Calculated properties

| Compound | Case | Theory | Remark | Quadrupole coupling eQVzz/h of ⁴³Ca [MHz] | Net spin on the atom (in its Voronoi cell) [electrons] |
|---|---|---|---|---|---|
| c-indium(III) oxide | Ca-for-In substitution, charge +1, spin 1, on the In site with 6 O at a mean 2.18 Å, about Ci symmetry, nucleus: Ca with 6 O at 2.28 to 2.37 Å, part of the defect, 2.37 Å from the atom with the most spin | r2SCAN on HSE06 geometries | a lower, rearranged state exists | -4.42 | -0.007 |